[binary-encounter-Bethe (BEB) theory on Hartree-Fock orbitals with an ωB97M-V threshold] gaseous ZnCl(StBu), name: (tert-butanethiolato)chlorozinc (remark: not checked against measurements): total electron ionization (EI) cross-section maximum = 19.4 Å², incident electron energy at maximum ionization cross section = 73 eV
[HSE06 ΔSCF on r²SCAN geometries] 2H-WS2 (P63/mmc), Cl on S's site next to interstitial H, 2H polytype, at the measured lattice, charge 0, atom: S with 3 W at 2.38 to 2.41 Å, 3.7 Å from the defect (remark: such values missed their lab check, which had only other elements): ΔBE(S 2p) vs. defect-free bulk = -0.17 eV
[LAK with a full core hole on r²SCAN geometries] a-InGaZnO (In:Ga:Zn = 3:1:2), O atom (neighbours Zn at 2.00 Å (which has 4 O), In at 2.15 Å (5 O), In at 2.19 Å (5 O), In at 2.20 Å (6 O)), defect-free, melt-quenched sample 2, broadened by 1 eV, energy scale aligned to the experimental peak of ZnO (remark: such values missed their lab check; a learned potential made the glass): O K-edge absorption onset at a cross section of 0.25 Mb = 531.88 eV, centroid energy of the O K-edge absorption spectrum between 528 and 548 eV = 538.26 eV, X-ray absorption peak energy E_p (O K edge, 1st of 2 peaks) = 534.0 eV, O K-edge NEXAFS peak energy (2nd peak out of 2) = 537.9 eV
[DFT (r2SCAN)] an O vacancy near the interface of amorphous Al2O3 on amorphous InGaZnO4, 3.8 Å into the amorphous InGaZnO4 from interface 1, at a site bonded to 3 Ga, Fermi level at the VBM of amorphous InGaZnO4, against O2 molecules (remark: one site in one model; not checked against measurements): defect formation energy in charge state 0 = 4.46 eV
[ωB97M-V//r²SCAN+rVV10] a-SiO2 (4.1 OH/nm²), reaction [C5H13O2Si]* + Mo(CO)6 → [C5H13O2Si]Mo(CO)5* + CO at a full inhibitor layer of trimethoxy(propyl)silane (bound by Si(nPr)(OMe)3 + H* → SiC5H13O2* + CH4O; 2.8 per nm²), less one molecule per cell,, 1.45 nm² surface unit cell (remark: not checked against measurements; one patch of a glass that a learned potential made; the slab has a lower form): ΔE‡ relative to the separated reactants = 0.81 eV, energy barrier with respect to the adsorbed state = 1.58 eV, reaction energy from the separated reactants to the adsorbed products = 0.24 eV, reaction energy between isolated reactants and isolated products = 0.42 eV
[DFT (r2SCAN)] In at the Σ3 (111)[1-10] symmetric tilt grain boundary in bcc Mo, one solute atom per 0.69 nm² (remark: not checked against measurements): free-surface segregation energy, ΔE_seg^FS, relative to substitutional solute in bulk Mo, for the lowest-energy site on either fracture surface (negative = segregation favored) = -2.34 eV
[optB88-vdW//rev-vdW-DF2] reaction IrF* → Ir* + F* on Ir(211) precovered with 7.3 CO per nm², 1.09 nm² surface supercell (remark: the same calculation in rev-vdW-DF2 missed its lab check on clean surfaces' barriers; the layer has a lower arrangement that the search missed): E_TS(covered) − E_TS(clean), both relative to the gas phase = 0.47 eV
[r²SCAN+rVV10] AlMe2Cl adsorbed on hydroxylated monoclinic ZrO2(001), with 7.5 bridging OH per nm², molecular adsorbate, areal density 0.93 nm⁻²: adsorption-induced deformation energy of the surface = 0.63 eV, adsorbate deformation energy = 0.70 eV, interaction energy of the deformed adsorbate and surface = -3.54 eV, adsorption energy contribution from nonlocal vdW correlation = -0.42 eV